Calculated properties

K₂N₂Cl [C2/m], +2.25% axial strain in the [100] direction; r2SCAN; a-axis lattice constant 7.656 Å; unit cell dimension b 4.190 Å; lattice parameter c 7.958 Å; D_calc 1.993 g/cm^3; mean NN distance 2.192 Å; minimum distance from K to its nearest neighbors 2.758 Å
Hf₂VW₃ [P4/mmm], in the unit cell of Ta₂VW₃; HSE06; density of electronic states g(E) within roughly 0.2 eV on either side of the Fermi level 1.029 states/eV per atom
Sc₇AlN₈ [Imm2], 8 GPa; r2SCAN; mean atomic volume 13 Å^3/atom
Mg₅SnS₄Te₂ [P3m1]; CAM-B3LYP; calculated energy gap 4.1 eV
Hf₅RhRu₄ [P4/mmm], under biaxial strain of +1% in the (001) plane; r2SCAN; lattice strain perpendicular to the (001) planes -0.572 %
DyRu₂Pb₂ [I4/mmm]; PBEsol; density of electronic states g(E) within roughly 0.2 eV on either side of the Fermi level 1.988 states/eV per atom; spin polarisation in the vicinity of the Fermi level -64.63 %; largest local spin magnetic moment μ_spin 4.506 μ_B
Ca3Au2AgTl3 [P-62m], +3% biaxial strain in the (0001) plane; MACE-MPA-0 (machine-learned potential); mean atomic volume 26 Å^3/atom
Ta₂Cu₃ [I4/mmm]; r2SCAN; density of electronic states g(E) within roughly 0.2 eV on either side of the Fermi level 0.810 states/eV per atom
CrPt₄CoP [P4/mmm]; HSE06; density of electronic states g(E) within roughly 0.2 eV on either side of the Fermi level 0.368 states/eV per atom; spin polarisation in the vicinity of the Fermi level 32.55 %; largest local spin magnetic moment μ_spin 3.341 μ_B
Ti₄MoCu₃ [P4/mmm], -1.6% axial strain in the [100] direction; PBEsol; mean atomic volume 14 Å^3/atom
C₁₀H₈Br₂F₂N₂Pd [P-1]; HSE06; calculated energy gap 3.8 eV
MoCr₄Al [F-43m], +0.75% axial strain in the [110] direction; MS1; density of electronic states g(E) within roughly 0.2 eV on either side of the Fermi level 0.519 states/eV per atom; total energy per atom referenced to zero strain 0.580 meV atom⁻¹; axial stress under uniaxial loading (tensile positive) 2.006 GPa
Al₃Ag₂Cu₂ [I4mm]; r2SCAN; mean atomic volume 15 Å^3/atom
Nb₂VN₃ [R32], +2.4% axial strain in the [1-100] direction; PET-MAD-S 1.6 (machine-learned potential); total energy per atom referenced to zero strain 8.540 meV atom⁻¹; axial stress under uniaxial loading (tensile positive) 11.01 GPa
TiMoTaC₃ [C2/c]; LDA (remark: doubtful: it includes the strain energy of another functional's geometry); energy relative to the ordered Imm2 structure -0.554 meV atom⁻¹
CuGa2AsSe2 [I-4m2]; HSE06; calculated energy gap 0.9 eV
Al5NAs2Sb2 [R3m]; PBEsol; enthalpy of formation -0.2 eV atom⁻¹
Si₂HCl₅ [P2₁/c]; HSE06+D3; mean atomic volume 29 Å^3/atom
In2Se [C2/m]; r2SCAN; calculated energy gap 0.0 eV
wurtzite HgTe [P63mc], on the lattice of CdTe; PBEsol; mean NN distance 2.810 Å; average Hg-site bond length (4 nearest neighbors) 2.812 Å
Ta₂Al₃ [Cmcm], 15 GPa; optB88-vdW; calculated energy gap 0.0 eV
NbFe₂Pd₈ [C2/m]; PBEsol; enthalpy of formation -0.2 eV atom⁻¹
Ga₂PAs [P3m1]; GW (G₀W₀@PBE); calculated minimum direct band gap 1.459 eV; vs measured: GaP0.5As0.5 (alloy, F-43m): smallest direct gap 2.04 eV (polycrystal, 1e+17 carriers per cm³, 300 K, electroreflectance)
NaBrF₂ [R-3m], under biaxial strain of -3.6% in the (0001) plane; LDA; calculated minimum direct band gap 1.102 eV